Computed values

Q: What does rev-vdW-DF2 give for the reaction SiCl2I2* → SiClI2* + Cl* on Si-terminated MnP-type RhSi(011) (axes b < a < c) (remark: this method missed its lab check; a reactant or product has no intact minimum; further bonds break past the saddle)?
A: The Ea from the adsorbed reactant is 0.25 eV and the apparent activation energy relative to the gas-phase reactant is -0.63 eV.

Task: estimate the rev-vdW-DF2 result for surface decomposition of AlHCl2* to AlHCl* + Cl* on the Al termination of RuAl(100) (remark: this method missed its lab check).
Answer: Ea from the adsorbed reactant 0.59 eV and apparent activation energy relative to the gas-phase reactant -1.94 eV

Task: estimate the RPBE//rev-vdW-DF2 result for the reaction NHN* → NH* + N* on Ir(211).
Answer: Ea from the adsorbed reactant 0.98 eV

Task: estimate the optB88-vdW//rev-vdW-DF2 result for surface decomposition of MoO(OH)Cl2* to MoO2Cl2* + H* on the Si termination of Mo5Si3(110) (remark: the same calculation in rev-vdW-DF2 missed its lab check; a bond is so stretched that an adsorbate may be little more than its pieces; a lower path, on which other bonds change too, may exist; the barrier may be far too high, as the path may not begin at the reactant's lowest pose).
Answer: Ea from the adsorbed reactant 1.55 eV